DFT results

Task: estimate the RPBE//rev-vdW-DF2 result for Ru(acac)2(CO)2 adsorbed on Ru(10-15) precovered with 5.9 CO per nm² (1.69 nm² cell, acac: acetylacetonate) (remark: the same calculation in rev-vdW-DF2 missed its lab check on clean surfaces; an adsorbed state may be short-lived; it binds differently on the clean surface).
Answer: change in adsorption energy from the clean surface (positive if weaker) 2.42 eV

Q: What does r2SCAN+rVV10//rev-vdW-DF2 give for MoO2(acac)2 adsorbed on Mo(321) precovered with 5.4 Al per nm² (1.67 nm² cell, acac: acetylacetonate) (remark: the same calculation in rev-vdW-DF2 missed its lab check on clean surfaces; an adsorbed state may be short-lived; the clean surface was searched harder than the layer)?
A: The change in adsorption energy from the clean surface (positive if weaker) is 1.20 eV.

Q: What does optB88-vdW//rev-vdW-DF2 give for adsorbed SiHCl3 on Si-terminated NbSi2(10-12) carrying 6.5 pre-adsorbed Br per nm² (1.53 nm² cell) (remark: the same calculation in rev-vdW-DF2 missed its lab check on clean surfaces; the surface itself rearranges; an adsorbed state may be short-lived)?
A: The change in adsorption energy from the clean surface (positive if weaker) is 0.05 eV.

Q: What does r2SCAN+rVV10//rev-vdW-DF2 give for EtCp adsorbed on Ni/Si-terminated NiSi(111) precovered with 1.9 (EtCp) per nm² (1.54 nm² cell) (remark: the same calculation in rev-vdW-DF2 missed its lab check on clean surfaces; the clean surface's cell may differ in width)?
A: The change in adsorption energy from the clean surface (positive if weaker) is 0.27 eV.

Q: What does RPBE//rev-vdW-DF2 give for SiHCl3/Mo3Si(110) (Si-terminated, Si precoverage 8.9 nm⁻²) (1.35 nm² cell) (remark: the same calculation in rev-vdW-DF2 missed its lab check on clean surfaces; it binds differently on the clean surface)?
A: The change in adsorption energy from the clean surface (positive if weaker) is 0.04 eV.

Q: What does RPBE//rev-vdW-DF2 give for (CH3)3CNH2 on Rh(111) with 1.3 hfac nm⁻² preadsorbed (1.57 nm² cell, hfac: hexafluoroacetylacetonate) (remark: the same calculation in rev-vdW-DF2 missed its lab check on clean surfaces; the clean surface's cell may differ in width)?
A: The change in adsorption energy from the clean surface (positive if weaker) is -0.01 eV.

Q: What does optB88-vdW//rev-vdW-DF2 give for SiH3SiH2/C6H6-covered tetragonal MoSi2(112) (Si-terminated, 1.8 C6H6/nm²) (1.65 nm² cell) (remark: the same calculation in rev-vdW-DF2 missed its lab check on clean surfaces; the clean surface's cell may differ in width)?
A: The change in adsorption energy from the clean surface (positive if weaker) is 0.10 eV.

Q: What does rev-vdW-DF2 give for HCO adsorbed on Ir(211) precovered with 1.6 acac per nm² (1.82 nm² cell, acac: acetylacetonate) (remark: this method missed its lab check on clean surfaces; the layer has a lower arrangement that the search missed; the search may have missed a lower arrangement of the layer; the clean surface's cell may differ in width)?
A: The change in adsorption energy from the clean surface (positive if weaker) is 0.04 eV.